Calculated properties

Calculations on In₃Al₂P₃Sb₂(010) (space group Cm) (6.3 Å film) with HSEsol yield a computed electronic band gap of 1.0 eV. With HSE12, we obtain for CaNbBi₂O₈(010) (space group Cmmm) (3.6 Å film) a computed electronic band gap of 0.0 eV.